{"formula": "C8H14O4", "sg": "P21/c", "xc": "r2SCAN+rVV10", "cell volume per atom [Å^3/atom]": 8}
{"formula": "Sr2NiRhGa4", "sg": "Amm2", "xc": "r2SCAN", "elastic stiffness C11 [GPa]": 113, "elastic stiffness C12 [GPa]": 65.8, "elastic stiffness C13 [GPa]": 34.1, "elastic stiffness C22 [GPa]": 137, "elastic stiffness C23 [GPa]": 28.7, "elastic stiffness C33 [GPa]": 84.6}
{"formula": "C11H14Cl2F4N2OOs", "sg": "P-1", "xc": "r2SCAN+rVV10", "C 2p orbital occupancy per atom": 2.5, "band center ε_2p − E_VBM of occupied C states [eV]": -6.69, "O 2p orbital occupancy per atom": 5.1, "band center ε_2p − E_VBM of occupied O states [eV]": -4.88, "Cl 3p orbital occupancy per atom": 5.5, "band center ε_3p − E_VBM of occupied Cl states [eV]": -3.58}
{"formula": "C10H8N12O2Zn2", "sg": "C2/c", "xc": "r2SCAN+rVV10", "unsigned quadrupole coupling constant (QCC) of O [MHz]": 8.38, "highest ν_NQR(O) [MHz]": 2.26}
{"formula": "Zn3TeO6", "sg": "R-3", "xc": "r2SCAN", "ab-plane effective electron mass [m_0]": 0.28, "electron effective mass along the c axis [m_0]": 0.29}
{"formula": "Ni2Nb9S6", "sg": "P-62m", "xc": "r2SCAN", "avg. Bader charge (Ni) [e]": -1.43, "avg. Bader charge (Nb) [e]": 1.07, "avg. Bader charge (S) [e]": -1.13}
{"formula": "YIr5Si2", "sg": "Immm", "xc": "r2SCAN", "σ_abs/V for a small spherical nanoparticle in water at λ = 400–700 nm [μm²/μm³]": 15, "σ_abs/V for a small spherical nanoparticle in water at λ = 700–1350 nm [μm²/μm³]": 5.2}
{"formula": "Cs3ScNp2Te6", "sg": "C2/m", "xc": "HSE06", "calculated lowest direct bandgap [eV]": 1.77}
{"formula": "LiMgIrO4", "sg": "Imma", "xc": "r2SCAN", "electron mass parallel to the b-axis [m_0]": 3.8, "effective mass of electrons along the crystallographic a axis [m_0]": 12}
{"formula": "Nb6Mo5Ru", "sg": "Immm", "xc": "r2SCAN", "shortest Nb–Mo distance [Å]": 2.77, "shortest Nb–Ru distance [Å]": 2.78}
{"formula": "Ni2Pt3", "sg": "P-1", "xc": "r2SCAN", "Ni-3d N(EF) per eV per Ni atom": 0.95, "Pt-5d N(EF) per eV per Pt atom": 0.63}
{"formula": "CdCoPuO6", "sg": "P-31c", "xc": "r2SCAN+U", "energy above the convex hull [meV per atom]": 53, "D_calc [g/cm3]": 7.70, "energy of formation including the spin-orbit interaction [eV/atom]": -1.901}
{"formula": "C18H18CoN4O6", "sg": "P-1", "xc": "r2SCAN+rVV10", "bulk modulus K [GPa]": 22}
{"formula": "MnNi4Sb", "sg": "C2/m", "xc": "r2SCAN", "EFG Vzz (Mn) [×10²¹ V/m²]": 3.46, "η of the EFG at Mn": 0.56, "unsigned quadrupole coupling constant (QCC) of Mn [MHz]": 27.6, "highest ν_NQR(Mn) [MHz]": 7.85, "EFG Vzz (Sb) [×10²¹ V/m²]": -4.61, "η of the EFG at Sb": 0.71}
{"formula": "Ba6MgZn2", "sg": "Immm", "xc": "r2SCAN", "formation energy [eV/atom]": -0.1}
{"formula": "La5Fe2", "sg": "C2/c", "xc": "r2SCAN", "G [GPa]": 12.7, "tensile modulus [GPa]": 33.3, "Poisson's ratio ν": 0.31, "D_calc [g/cm3]": 6.46, "bulk modulus −V(∂P/∂V) [GPa]": 29.6, "AU": 0.33}